Calculated properties

With HSE, we obtain for the (100) surface of GaAlSb2 (space group Pmn21) (17.3 Å film) a surface energy σ of 0.51 J/m2.
Calculations on Cd substituting for Zn (6-fold site) in SrZn2 (space group P63/mmc) (1 in 24) with MACE-MPA-0 (machine-learned potential) yield a substitutional energy of 0.00 eV.
Calculations on neutral scandium on the sulfur site in ZrScS (space group P4/nmm) (supercell of 24 atoms) with r²SCAN yield a mean outward displacement of first-shell atoms from the defect site of 0.150 Å and a maximum change in position of a host atom of 1.023 Å.
With GGA-PBEsol, we obtain for a neutral sodium vacancy in NaRbO (space group P4/nmm) (supercell of 24 atoms) a net spin magnetisation per cell of 1 μB and a max. atomic spin moment m_s of 0.100 μB.
With r²SCAN, we obtain for the GaCo5Mn6(010) surface (space group Cmmm) (6.0-Å-thick slab) (remark: doubtful) a spin polarization near the Fermi level of -41.15 %.
Calculations on a neutral tungsten vacancy in Cr4WHf (space group F-43m) (24-atom cell, chemical potentials of the pure elements) with HSE (remark: doubtful: it includes the strain energy of another functional's geometry) yield a formation energy E_f of 4.73 eV.
Calculations on the Ni2As(111) surface (space group Fm-3m) (12.5-Å-thick slab) with r2SCAN+rVV10 yield an E_vac − E_F of 4.87 eV.
Calculations on the Ag4Au3(010) surface (space group Immm) (10.2-Å-thick slab) with LDA yield an E_vac − E_F of 4.76 eV.
Calculations on the Cu3NiCo2(11-20) surface (space group P3m1) (3.7-Å-thick slab) with HSE yield a calculated bandgap of 0.00 eV.
Calculations on a gallium substitutional on mercury in ordered Cd0.75Hg0.25Te (space group Amm2) (1 out of 4) with r²SCAN (remark: doubtful) yield a substitutional energy of 0.13 eV.
With HSE, we obtain for the AlMo(001) surface (space group Fd-3m) (4.6-Å-thick slab) an E_vac − E_F of 3.90 eV.
Calculations on a lead substitutional on iridium in IrTaSi (space group Pnma) (1 out of 8) with vdW-DF3-opt1 (remark: doubtful: it includes the strain energy of another functional's geometry) yield a substitutional energy of 6.07 eV.
With MS-B86bl, we obtain for a neutral potassium vacancy (site 1 of 2) in PbCdK2O4 (space group P2/m) (32-atom cell, chemical potentials of the pure elements) (remark: doubtful: it includes the strain energy of another functional's geometry) a formation energy E_f of 2.73 eV.
With r²SCAN, we obtain for the InTiHfN(10-10) surface (space group P-3m1) (8.2-Å-thick slab) an average nearest-neighbor distance of 2.332 Å, a distance between the top and bottom atomic planes of the slab of 7.634 Å and a separation of the closest pair of atoms of 2.008 Å.
With LDA, we obtain for the AlRuMo(110) surface (space group I4mm) (8.3-Å-thick slab) a calculated bandgap of 0.00 eV.
With r2SCAN+SOC, we obtain for the AgRh2Sr6(10-11) surface (space group P-31m) (9.5-Å-thick slab) an E_vac − E_F of 2.43 eV.
With r2SCAN+rVV10, we obtain for an antimony substitutional on niobium (site 2 of 2) in V3Nb2HfN6 (space group P3m1) (1 out of 8) a DOS within ~0.4 eV of E_F of 0.375 states/eV per atom.
With TM, we obtain for the (110) surface of CrFeSi (space group F-43m) (5.6 Å film) (remark: doubtful) a calculated bandgap of 0.00 eV.
Calculations on In2Au4Sb (space group R-3m) with r²SCAN yield a unit cell dimension a of 3.747 Å, a c of 38.28 Å, a calculated density of 12.19 g cm⁻³, an average nearest-neighbor distance of 2.820 Å and a separation of the closest pair of atoms of 2.797 Å.
With BEEF-vdW, we obtain for the (100) surface of PdCuGa (space group I4mm) (6.2 Å film) a DOS within ~0.2 eV of E_F of 0.470 states/eV per atom.
With r²SCAN, we obtain for an yttrium substitutional on tantalum in Ta4N5 (space group I4/m) (1 out of 16) a DOS within ~0.4 eV of E_F of 0.170 states/eV per atom.
Calculations on a silicon substitutional on aluminum in AlCa2O4 (space group I4/mmm) (1 out of 5) with r²SCAN yield a unit cell dimension a of 3.654 Å, a c of 11.81 Å, a ⟨d⟩ from the doped site to its 6 NNs of 1.779 Å and a change in average atomic volume of -1.510 %.
With LDA, we obtain for a sheet of CdSn2S3 (space group Imm2) (2 layers) (remark: doubtful) an energy of cleavage of 0.56 J/m2.
Calculations on GeBiSbTe4 (space group Cm) with rev-vdW-DF2 yield a calculated density of 6.675 g cm⁻³, an average nearest-neighbor distance of 2.997 Å, a unit cell dimension a of 28.66 Å, a b of 4.284 Å, a c of 7.433 Å and a conventional unit-cell parameter β of 94.86 deg.